Computed values

[PBEsol+D3(BJ)] CGe₂Pb₃Si₂ in Cm (remark: doubtful: it includes the strain energy of another functional's geometry): CGe₂Si₅–CGe₂Pb₅ mixing energy (I-42m endmembers as reference) = 120.9 meV/atom